DFT results

At the r2SCAN meta-GGA level, Y6CP2Te3 in C2/m, #12 (remark: metallic, and in good metals electrons carry most of the heat) shows a Pugh ratio (K/G) of 1.49, a longitudinal speed of sound of 5.23 km/s, a shear sound velocity of 3.12 km/s, a mean sound velocity v_m of 3.45 km/s, a characteristic Debye temperature Θ of 352 K and a theoretical minimum κ_L of 0.75 W/(m·K).
At the r2SCAN meta-GGA level, SrYGa in Cmcm, #63 shows a ρλ along the worst axis of 457 ×10⁻¹⁶ Ω m².
According to r2SCAN meta-GGA, Rh2AuGe4 in R-3m, #166 has a colour parameter L* of 77, an a* coordinate in CIELAB color space of 1, a CIE b* of -2 and a C* value in CIELAB color space of 2.
According to r2SCAN meta-GGA, Au2P7 in C2/m, #12 has a bulk modulus B_0 of 70 GPa.
At the r2SCAN meta-GGA level, SrCaSn in P21/m shows a C44 of 24.4 GPa, a C55 of 21.4 GPa, a C66 of 28.2 GPa, a C15 of 1.1 GPa, a C25 of -1.4 GPa and a C35 of -0.1 GPa.
According to r²SCAN+rVV10, LaTh3Bi4 in Cmmm, #65 has a ρλ along the worst axis of 18.7 ×10⁻¹⁶ Ω m².
At the r²SCAN+rVV10 level, Na3PbIn3I8 in R-3m, #166 shows a formation energy per atom of -0.91 eV per atom.
According to r2SCAN meta-GGA, K2SeCl2F4 in I4/mmm has a formation energy per atom of -1.98 eV per atom.